{"compound": "entrance-channel complex of the gas-phase WCl5 + CH3CH2OH → W(CH3CH2O)Cl4 + HCl protolysis", "system": "doublet", "method": "ωB97X-D3(BJ)", "H-Cl distance (bond that the reaction forms) [Å]": 2.60, "H-Cl Mayer bond order (bond that the reaction forms)": 0.03}